DFT results

crystal & symmetry & case & method & remark & result \\
\hline
Fe$_2$PdRu & P4/mmm & - & PBEsol & not the ground state & net magnetic moment μ 1.70 Bohr magnetons per atom \\
Al$_4$P$_3$Sb & Amm2 & - & PBEsol & - & ΔE$_f$ -0.40 eV atom⁻¹ \\
hcp Tc & - & (10$\bar{1}$0)-oriented surface, 11.8 Å film & PBEsol & - & avg. NN distance r$_{NN}$ 2.651 Å; extent of the slab's atomic coordinates along the surface normal 9.997 Å; closest atom–atom distance 2.615 Å \\
Zn6GaAl3O12 & Cm & - & HSE06@PBE & - & calculated bandgap 3.30 eV \\
AlGe$_2$SbTe$_5$ & P3m1 & Zn dopant on an Al site, 1 in 4 & MACE-MPA-0 (machine-learned potential) & doubtful: it includes the strain energy of another functional's geometry & substitutional energy 0.22 eV \\
Si$_2$TiZr & Pmn2$_1$ & - & PBE & - & atomic volume 16.4 Å³ per atom \\
Bi$_2$S$_3$Sb$_2$SeTe$_2$ & - & atomically thin sheet & PBE & doubtful & IP 5.76 eV \\
Al$_4$CoCu$_2$Ir & Cmm2 & Pd dopant on a Cu site, 1 in 8 & PET-OMat-S (machine-learned potential) & - & substitutional energy -0.91 eV \\
Ge$_5$Sn$_3$ & Pmc2$_1$ & - & PBE+SOC & - & mean density of states in a window of roughly ±0.4 eV centred on E$_F$ 0.079 states/eV per atom \\
MoN$_4$TaW$_2$ & P3m1 & - & PBE & - & mean density of states in a window of roughly ±0.4 eV centred on E$_F$ 0.659 states/eV per atom \\
MoN$_2$Ti & P$\bar{6}$m2 & (11$\bar{2}$0)-oriented surface, 7.1 Å film & PBE & - & vacuum work function 4.01 eV \\
NiSeS & P21/c & (001) surface, 11.4 Å film & optB88-vdW & doubtful: it includes the strain energy of another functional's geometry & specific surface energy 0.34 J m⁻² \\
LaO$_8$Si$_2$Ta & I$\bar{4}$m2 & - & PW91 & - & conduction-band effective mass 2.18 m0 \\
PS$_3$Zn & C2/m & - & PET-MAD-S 1.6+D3(BJ) (machine-learned potential) & - & atomic volume 19.6 Å³ per atom \\
CoCu$_2$ & - & film, in (001) orientation,, about 11 Å thick & r2SCAN & - & net magnetic moment μ 0.60 Bohr magnetons per atom \\
O$_6$ScY$_3$ & R3 & - & SevenNet-l3i5+D3(BJ) (machine-learned potential) & - & ΔE$_f$ -3.59 eV atom⁻¹ \\